* LaHfN₂ (#166): r²SCAN ΔHf -1.8 eV per atom
* HfZrMoN₃ (#187): PET-MAD-S 1.6 (machine-learned potential) ΔHf -1.4 eV per atom
* W4S5Se3 (P3m1): LDA (remark: doubtful: it includes the strain energy of another functional's geometry) ΔHf -0.8 eV per atom
* SiO2 (C2221): GGA-PBEsol ΔHf -2.9 eV per atom [observed: SiO2 (amorphous, glass): formation enthalpy -903.49 kJ/mol]
* ScAgZn₂ (#225): HSE (remark: doubtful: it includes the strain energy of another functional's geometry) ΔHf -0.3 eV per atom
* WPtAg (P4/nmm): BLYP ΔHf -0.1 eV per atom
* Mo₂PtNi (#47): LDA ΔHf -0.2 eV per atom
* Ag2NaTa3O9 (P-3m1): GGA-PBEsol ΔHf -2.2 eV per atom